First-principles data

orthorhombic Sr2Ni3 intermetallic in Cmce, no. 64, (110) surface, d_slab = 6.7 Å by r²SCAN+rVV10 => surface energy per unit area 1.14 J/m2
wurtzite-derived Mg2PN3, iron atom occupying a phosphorus lattice site, 1/6 substitution by r²SCAN+rVV10 => total magnetic moment per cell 3 μ_B, maximum atom-resolved spin moment 2.252 μ_B
Hg2ZnS3 in Cmc21, (010) surface, 3.5 Å film by r²SCAN+D3(BJ)+SOC => electron affinity 4.06 eV
cubic ordered Mg0.25Hg0.75Se in P-43m, no. 215, bismuth atom occupying a selenium lattice site, 1/16 substitution by PBEsol+D3(BJ) => calculated E_gap (HOMO-LUMO) 0.000 eV
trigonal zirconium tin sulfide Zr2Sn3S10 in P-3m1, no. 164, aluminum atom occupying a tin lattice site (site 2 of 2), 1/9 substitution by HSE06+D3(BJ) => calculated widest DOS gap near the Fermi level EF 1.221 eV, calculated E_gap (HOMO-LUMO) 0.000 eV
CoTeI, neutral iodine monovacancy in a sheet, 36 atoms per supercell by DFT-r2SCAN => calculated widest DOS gap near the Fermi level EF 0.403 eV, calculated E_gap (HOMO-LUMO) 0.403 eV
Ti6Pt7Al16 in Fm-3m, Ni substituting for Pt (site 1 of 2), 1 in 7 by optB86b-vdW => electronic density of states near the Fermi level (within about 0.4 eV) 0.367 states/eV per atom
tetragonal TiNbPt6 intermetallic in P4/mmm, no. 123 by DFT-r2SCAN => length of lattice vector a 3.948 Å, c-axis lattice parameter 7.912 Å, D_calc 17.65 g/cm^3, average nearest-neighbor distance ⟨dNN⟩ 2.787 Å, mean Nb–neighbor distance (12 nearest neighbors) 2.800 Å
orthorhombic Nb8Pd intermetallic in Fmmm, no. 69, (001) surface, d_slab = 6.9 Å by DFT-HSE06 => calculated band gap Eg 0.00 eV
Cd2ZnTe3 in Cc, (010) surface, 20.2 Å film by PET-OMat-S+D3(BJ) (machine-learned potential) => surface energy per unit area 0.40 J/m2
hexagonal CaYRh4Sn2 intermetallic in P-6m2, no. 187, (11-20) surface, d_slab = 6.7 Å by DFT-HSE06 (remark: doubtful: it includes the strain energy of another functional's geometry) => surface energy per unit area 1.32 J/m2
TaNbC2 in P-6m2, Sn substituting for Nb, 1 in 8 by DFT-r2SCAN (remark: doubtful) => electronic density of states near the Fermi level (within about 0.4 eV) 0.334 states/eV per atom
monoclinic Pd5In6 intermetallic in C2/m, no. 12, neutral indium monovacancy (13-fold site), 33 atoms per supercell by DFT (LDA) => electronic density of states near the Fermi level (within about 0.4 eV) 0.378 states/eV per atom
rhombohedral Rh3Cu5 intermetallic in R-3m, no. 166, neutral copper monovacancy (site 1 of 3), 32 atoms per supercell by DFT-HSE06 => electronic density of states near the Fermi level (within about 0.4 eV) 0.635 states/eV per atom
(010) monoclinic ordered Ga0.2Al0.8P0.8As0.2 surface in Cm, no. 8, d_slab = 5.8 Å by HSEsol => electron affinity 4.98 eV
orthorhombic Ba2Au5Ag5 intermetallic in Pmmm, no. 47 by MACE-MPA-0 (machine-learned potential) => E_f -0.36 eV/atom
InGaAs2 in I-42d by DFT-HSE06 => calculated widest DOS gap near the Fermi level EF 0.845 eV, calculated E_gap (HOMO-LUMO) 0.845 eV; vs experimental value: Ga0.5In0.5As (alloy, F-43m): band gap = 0.72 eV (polycrystal, 300 K, direct, n = 5e16 to 2.5e18 cm-3, photoconductivity)
β-TaBiO4, hafnium atom occupying a bismuth lattice site (site 2 of 2), 1/4 substitution by DFT-HSE06 (remark: doubtful: it includes the strain energy of another functional's geometry) => substitution energy E_sub -4.38 eV
Sc2CoGa intermetallic, slab cut parallel to the (110) plane, film thickness ~9 Å by DFT-r2SCAN (remark: not the ground state; doubtful) => work function Φ 3.66 eV
(11-20) hexagonal potassium silver gold telluride K2AgAuTe2 surface in P-6m2, no. 187, d_slab = 4.7 Å by DFT-HSE06 => calculated band gap Eg 2.46 eV
tetragonal TiPd2 intermetallic in I4/mmm, no. 139, sodium atom occupying a titanium lattice site, 1/9 substitution by r²SCAN+SOC => electronic density of states near the Fermi level (within about 0.4 eV) 0.625 states/eV per atom
orthorhombic ordered Ba3Al1.5In0.5O6 in Amm2, no. 38 by DFT-r2SCAN => electron effective mass m* 0.63 m_0
monoclinic FeIr5 intermetallic in Cm, no. 8, (010) surface, d_slab = 8.1 Å by DFT-PBEsol => electronic density of states near the Fermi level (within about 0.2 eV) 1.272 states/eV per atom, spin polarization around the Fermi energy -1.88 %, maximum atom-resolved spin moment 2.839 μ_B
tetragonal TiTaWAl intermetallic in P4mm, no. 99, (110) surface, d_slab = 6.9 Å by DFT-r2SCAN => electronic density of states near the Fermi level (within about 0.2 eV) 0.828 states/eV per atom